Crystal	Space group	Case	Functional	Remark	Adsorption energy per O atom relative to ½ O2 (negative = bound, no ZPE) [eV]
Si2W	I4/mmm, No. 139	substrate-free layer, 1.14 nm thick, parallel to the (110) plane, 5 atomic layers, with 5.6 O atoms/nm² adsorbed in an ordered layer on the top face	PBEsol on rescaled r²SCAN geometries	not checked against measurements	-3.28